DFT results

Crystal; Space group; Case; Theory; Remark; Result; experiment
VPt7Si5Ge3; Pm; -; PET-OMat-S (machine-learned potential); -; softest optical mode frequency at q = 0 (negative if unstable) 38.72 1/cm; -
ScAlO3; R3c, rhombohedral; -; GGA-PBEsol; -; hole effective mass (harmonic mean over directions) 1.058 mₑ; -
Sn5S2Se3; R-3m, rhombohedral; -; GGA-PBEsol; -; formation energy per atom -0.52 eV per atom; -
Mg2FeOF4; Cmcm; -; PBE+U; -; "lattice parameter along the a axis 3.840 Å; unit-cell edge length b 10.10 Å; lattice parameter c 10.41 Å"; -
SrSnO3; P4/mbm, tetragonal; -; GGA-PBE; -; formation energy per atom -2.21 eV per atom; -
WMoO6; -; isolated sheet, ε_biax = +0.75% in plane; RPBE; -; "elastic strain energy 1.475 meV/atom; mean in-plane 2D stress (positive = tensile) 1.711 N/m"; -
TaWMo2; P2/m, monoclinic; -; PET-MAD-S 1.6 (machine-learned potential); -; "shear modulus (VRH average) 94.09 GPa; Hill-averaged Young's modulus 243.4 GPa; ν (Hill average) 0.293; speed of sound (longitudinal, polycrystalline) 4.762 km/s; transverse acoustic velocity v_T in polycrystalline form 2.575 km/s; elastic-constant Debye temperature T_D 337.5 K"; -
rock-salt BN; -; -; PET-MAD-S 1.6 (machine-learned potential); doubtful: it includes the strain energy of another functional's geometry; formation energy per atom 0.52 eV per atom; BN (phase not stated): formation enthalpy -254.4 kJ/mol, or -1.318 eV/atom (298 K)
full-Heusler MnFe2Ge; -; -; GGA-PBEsol; not the ground state; "average DOS within approximately ±0.2 eV of the Fermi level 1.023 states/eV per atom; Fermi velocity averaged over the Fermi surface 1.393 10⁵ m/s; spin polarisation in the vicinity of the Fermi level 93.48 %; largest local magnetic moment (spin contribution) 2.453 μ_B"; -
B1 CsF; -; -; r²SCAN; -; electron effective mass 0.58 mₑ; -
PdSi; P213, cubic; -; GGA-PBEsol; -; compression modulus 173 GPa; -
SnGeTe2; C2/m, monoclinic; (100) in-plane biaxial strain of +1.5%; GGA-PBE; -; volume per atom 30.7 Å^3/atom; -
HgMgS2; P3m1, trigonal; -; GGA-PBE; -; "C13 36.20 GPa; C33 85.66 GPa; C44 14.56 GPa"; -
HfTa3Si4; Pm, monoclinic; -; DFT-LDA; -; average DOS within approximately ±0.2 eV of the Fermi level 0.463 states/eV per atom; -
Mg2CdZn3O6; Cm, monoclinic; (001) in-plane biaxial strain of +1%; GGA-PBEsol; -; volume per atom 12.5 Å^3/atom; -
Ge3Si; P-4m2, tetragonal; ε_[100] = +1.5%, uniaxial; PET-OMat-S (machine-learned potential); -; volume per atom 23.1 Å^3/atom; -
PtNi3GeSi3; Pm, monoclinic; -; DFT-LDA; -; formation energy per atom -0.55 eV per atom; -
FeCo3; Cmmm, orthorhombic; -; BLYP; -; "average DOS within approximately ±0.2 eV of the Fermi level 1.061 states/eV per atom; Fermi velocity averaged over the Fermi surface 2.924 10⁵ m/s; spin polarisation in the vicinity of the Fermi level -71.06 %; largest local magnetic moment (spin contribution) 2.550 μ_B"; -
Ta4ZrN5; P-6m2; -; PET-OMat-S (machine-learned potential); -; "C44 166.7 GPa; ν (Hill average) 0.235; speed of sound (longitudinal, polycrystalline) 6.602 km/s; transverse acoustic velocity v_T in polycrystalline form 3.885 km/s; elastic-constant Debye temperature T_D 573.1 K"; -
WPb2; P6222, hexagonal; (0001) in-plane biaxial strain of -2%; GGA-PBEsol; -; strain along the (0001) plane normal 1.735 %; -
LiOH; P4/nmm; -0.75% uniaxial strain along [100]; PBE+D3(BJ); -; total (electronic + ionic) dielectric constant 7.1; -
LiIn3; Pm-3m, cubic; -; GGA-PBEsol; without LO-TO splitting; highest Γ-point phonon frequency 226 1/cm; -
ZrSiO; P4/nmm, tetragonal; -; GGA-PBE; -; volume per atom 13.4 Å^3/atom; -
FeNi; R-3m; -; GGA-PBEsol; -; "lattice parameter along the a axis 2.472 Å; lattice parameter c 12.21 Å; calculated density 8.832 g/cm3; mean nearest-neighbor separation 2.472 Å; smallest separation between any nickel atom and another atom 2.472 Å"; FeNi (tetrataenite, P4/mmm): density 8.28 g/cm³